DFT results

L12 TiZn3, on the lattice of TiPd3 by optB88-vdW → bulk modulus 108 GPa
half-Heusler BiNiY, -3% biaxial strain in the (001) plane by r2SCAN+rVV10 (remark: without LO-TO splitting) → highest zone-center phonon 206 cm⁻¹